DFT results

crystal & system & functional & remark & reaction energy from separated reactants to separated products [eV] \\
\hline
Ge3≡Ge• dangling bond near the GeO$_2$/Ge(001) interface & 1.5 Å into the Ge from interface 2, total charge 0, reaction: Ge• + HCl → Ge-Cl + H & LC-ωPBE & one path at one site in one model; an end point may not be fully relaxed; not checked against measurements & 1.68 \\
Si dangling bond (three Si back bonds) near the interface of HfO$_2$/SiO$_2$/Si(001) & 0.6 Å into the Si from interface 4, the lower (001) face of Si against SiO2, total charge 0, reaction: Si• + H2 → Si-H + H & HISS & one path at one site in one model; an end point may not be fully relaxed; the same calculation in HSE06 missed its lab check & 1.15 \\